Formula  Symmetry  Case  Theory  Density of states within about 0.4 eV of the Fermi energy [states/eV per atom]
tetragonal Pd4Cu3Ga  #139  neutral antisite Pd on the Ga sublattice, 32-atom cell  r²SCAN+SOC  0.350
6R-TaSe2  -  -  DFT (LDA)  0.562
SrAgCu2Sb2  P-3m1  K substituting for Sr, 1 in 4  HSEsol  0.304
orthorhombic Ga2AlN2As  #44  -  mBEEF  0.078